[r2SCAN] GaAl5Te9 (space group Cm): magnetic moment per atom = 0.00 μ_B/atom
[r2SCAN] Sr2AgCd2V3O12 (space group I41/acd): magnetic moment per atom = 0.00 μ_B/atom
[r2SCAN0] lanthanum(III) tungstate (space group C222): magnetic moment per atom = 0.00 μ_B/atom
[r2SCAN] RuTeSe (space group Pmn21): magnetic moment per atom = 0.00 μ_B/atom